Ra2SrMoO6 (I4/m) by r2SCAN => volume 16 Å³/atom
orthorhombic cesium palladium sulfide (Cs2PdS2) (Immm, no. 71) by optB86b-vdW => volume 28 Å³/atom
monoclinic mercury(I) tungstate (C2/c, no. 15) by r2SCAN+U => volume 16 Å³/atom
orthorhombic lutetium platinum germanide (LuPtGe) (Pnma, no. 62) by r2SCAN => volume 18 Å³/atom
hexagonal GdPtGeH (P-6m2, no. 187) by r2SCAN => volume 16 Å³/atom
rhombohedral trifluorosilane (R3m, no. 160) by optB86b-vdW => volume 15 Å³/atom
hexagonal palladium zinc silicide (Pd6ZnSi2) (P-62m, no. 189) by r2SCAN => volume 14 Å³/atom
monoclinic AgAuBr2Cl2 (P21/c, no. 14) by rev-vdW-DF2 => volume 26 Å³/atom